| crystal | case | method | remark | shift of the electron barrier (positive if the effective work function rises) [eV] |
|---|---|---|---|---|
| Y_Hf in the TiN(001)/m-HfO₂(010)/TiN(001) stack with 7.5 excess O per nm² | 3.1 Å from the electrode's outer plane at interface 1, in the monoclinic HfO2, at a site bonded to 7 O, 9.4×10¹³ per cm² | r2SCAN | one site in one model; includes a wider rearrangement of the stack; only its sign was checked against measurements | 0.14 |